With ωB97M(2)//PBE0-D3(BJ), we obtain for the gas-phase reaction GeH3(NiPr2) → GeH3(NHiPr) + propene (remark: not checked against measurements) a reaction enthalpy at 298 K of 63.6 kJ/mol.
Calculations on an O atom (in CH4GaO; bonded to H and Ga; accepting an H bond from O) of the adsorbed product of the step O-GaMe2* + H2O → O-GaMe(OH)* + CH4 (earlier: GaMe3 binds at O-H and loses Me as CH4) on α-cristobalite SiO2(101) with 4.9 single silanols per nm² (coverage 0.61 per nm²) with r²SCAN ΔSCF on r²SCAN+rVV10 geometries (remark: its lab check passed, but had no case like this; the product may have lower forms) yield a core-level O 1s binding energy (from the vacuum level of the adsorbate-free surface, calibrated to one measured line) of 537.70 eV, a core-level O 1s binding-energy shift (relative to the substrate's own line) of -0.27 eV, an initial-state part of the O 1s shift (relative to the substrate's own line) of -0.46 eV and a final-state (screening) part of the O 1s shift (relative to the substrate's own line) of 0.19 eV.
With harmonic transition-state theory on optB88-vdW//rev-vdW-DF2, we obtain for the elementary step CH₂C(O)CHCO* + * → CH₂C(CH)O* + CO* on Rh(111) (remark: the same calculation in rev-vdW-DF2 missed its lab check on barriers) a log10 of the forward rate constant in s⁻¹ (200 °C) of 5.5, a log10 of the forward rate constant in s⁻¹ (300 °C) of 7.0, a log10 of the forward rate constant in s⁻¹ (400 °C) of 8.0 and a log10 of the backward rate constant in s⁻¹ (300 °C, per site at unit coverages) of 3.4.
With r²SCAN+rVV10, we obtain for polar orthorhombic (Pca21) Hf0.5Zr0.5O2 with Ti on 3.12% of the cation sites (stress-free, one quasi-random Zr16Hf15TiO64 cell, uniform polarization reversal through the tetragonal structure) a volume per cation site (at the transition state) of 33.49 Å³ and a calculated band gap (at the transition state) of 3.7 eV.
Calculations on W_B in zinc-blende boron phosphide (1 × 10^20 defects per cm^3, each with charge +1 and 2 unpaired electrons, no phonon scattering by free carriers) with HSE06 (partly with r²SCAN force constants) + T-matrix and Boltzmann transport (remark: the same calculation in r2SCAN missed its lab check on dopants that give free carriers; leaves out scattering by the defect's spin or reorientation; from a small supercell, whose images affect the defect strongly) yield a reduction of the lattice thermal conductivity at 300 K of 79 % and an added thermal resistivity at 300 K of 7.0 m K/kW.
With HSE06, we obtain for N on O's site next to N on O's site in bixbyite In2O3 (space group Ia-3) (charge +1, spin 1/2, about C2 symmetry, nucleus: In with 5 O at 2.11 to 2.24 Å and 1 N at 2.30 Å, 2.3 Å from the atom with the most spin, mean of 2 alike) (remark: rough, as it's sensitive to the k-mesh; the isotropic part lacks core polarization) a principal ¹¹⁵In hyperfine value (smallest in size) of -32.2 MHz, a principal ¹¹⁵In hyperfine value (middle in size) of -45.3 MHz and a principal ¹¹⁵In hyperfine value (largest in size) of -47.0 MHz.
Calculations on a free-standing (010) slab of polar orthorhombic (Pca21) HfO₂ with 2 cation layers (c-axis polarization, 2 H₂O added to each side of the slab, in-plane cell area 26 Å²) with one-shot HSE06 on r²SCAN+rVV10 orbitals and geometries (remark: the same calculation in r2SCAN+rVV10 missed its lab check) yield a surface energy (mean of both faces, relative to the crystal and free H2O at 0 K) of 0.0 J/m² and an energy change from the bare film (per H2O taken up, negative if favorable) of -1.496 eV.
Calculations on the reaction TiCl4* + AlH3* → AlH3Cl* + TiCl3* on Al-terminated Al3Ti(110) with rev-vdW-DF2 yield a Ti-Cl distance in the transition state (breaking bond) of 3.16 Å, a Cl-Al distance in the transition state (forming bond) of 2.49 Å, a magnitude of the transition state's imaginary frequency (rigid slab) of 79 cm-1, a net Bader charge on the adsorbate in the transition state of -2.85 e and a zero-point correction to the forward barrier of -0.03 eV.
Calculations on interstitial O in wurtzite GaN (space group P63mc) (charge -2, no free-carrier scattering, 1e20 defects/cm³, averaged over directions) with PBEsol (partly with r²SCAN force constants) + T-matrix and Boltzmann transport (remark: the same calculation in r2SCAN missed its lab check on dopants that give free carriers; the defect's scattering is probably a little low) yield a reduction of the lattice thermal conductivity at 300 K of 59 % and an added thermal resistivity at 300 K of 6.3 m K/kW.
With r²SCAN+rVV10, we obtain for the reaction Si3H8(g) → Si3H7* + H* (dissociative adsorption) at the two atoms of one dimer (bare Si and bare Si) on otherwise H-covered Si(001)-2×1 (2.36 nm² cell) (remark: so low a frequency is only rough) a lower bound on the transition state's imaginary frequency of 110 cm-1.
With transition-state theory on optB88-vdW//r²SCAN+rVV10, we obtain for the reaction O-H* + Ru(EtCp)2 → O-Ru(EtCp)* + EtCpH (Ru(EtCp)2 = bis(ethylcyclopentadienyl)ruthenium) at a full inhibitor layer of butanethiol (bound by BuSH + OH* → C4H9S* + H2O; 5.2 per nm²) on a-InGaZnO₄ (6.9 OH/nm²) (at a gas pressure of 10 Pa, in a 1.16 nm² simulation cell) (remark: not checked against measurements; from a constrained structure, not a true saddle; one patch of a glass that a learned potential made; the final products' energy is unknown; the slab has a lower form; with estimated vibrations) a log10 of the net rate per site in s⁻¹, ignoring competing reactions (150 °C) of -60.0, a log10 of the net rate per site in s⁻¹, ignoring competing reactions (250 °C) of -48.9 and a log10 of the net rate per site in s⁻¹, ignoring competing reactions (350 °C) of -41.3.
Calculations on gaseous HfCp2F⁻ (singlet, anion of: bis(cyclopentadienyl)fluorohafnium) with r²SCAN-D4//ωB97X-D3(BJ) yield an electronic energy of the triplet relative to the singlet of 0.23 eV.
With HSE06-D3//r²SCAN+rVV10, we obtain for imidazole adsorbed on β-Si3N4(0001) with 6.0 F and 6.0 NH per nm² (coverage 0.67 per nm², intact) (remark: not checked against measurements) an adsorption energy (negative if bound) of -0.58 eV.
Calculations on the gas-phase ion-pair formation e⁻ + PH2(NHMe) → PH2⁻ + NHMe⁺ (rearranged) + e⁻ with ωB97M-V//ωB97X-D3(BJ) (remark: not checked against measurements) yield a thermochemical threshold energy at 0 K of 7.80 eV.
With LAK + defect scattering theory, we obtain for off-center O on Rh's site in orthorhombic Rh2 Si1 (space group Pnma) (Wyckoff 4c site of Rh, shortest interatomic distance 2.47 Å (to Si)) (remark: not checked against measurements; another form has nearly the same energy) a residual resistivity in the dilute limit (averaged over directions) of 48.8 μΩ cm per at.%.
With ωB97M-V/SMD//B3LYP-D4, we obtain for the aqueous cleavage of the Ge-Ge bond of Ge(GeH3)(OH)2-GeH3 (a cluster model of germanium) by two HF (3 further explicit waters, etchant at 1 mol/L, its parts already together, associative path) (remark: this method missed its lab check; the change with temperature is unreliable; a lower path may exist; ωB97M-V's barriers for Ge and SiGe are far above those from measured etch rates) a Gibbs energy barrier at 80 °C (largest rise from the reactants or any minimum reached first) of 155.5 kJ/mol and a log10 of the Eyring rate per bond in s⁻¹ (80 °C, 1 mol/L of preassociated etchant) of -10.1.